Calculated properties

Ta5VN10 [No. 38]; DFT-r2SCAN (remark: doubtful: the cell and its end members may not have kept one structure); enthalpy of mixing ΔH_mix from the Cmcm end members Ta3N5 and V3N5 38.86 meV/atom
Ta3V3N10 [No. 38]; DFT-HSE06 (remark: doubtful: it includes the strain energy of another functional's geometry); enthalpy of mixing ΔH_mix from the Cmcm end members Ta3N5 and V3N5 35.41 meV/atom